First-principles data

crystal & case & method & C-H bond length of the adsorbed species [Å] \\
\hline
Rh(acac)(cod) adsorbed on Rh(211) & acac: acetylacetonate, cod: 1,5-cyclooctadiene & rev-vdW-DF2 & 1.16 \\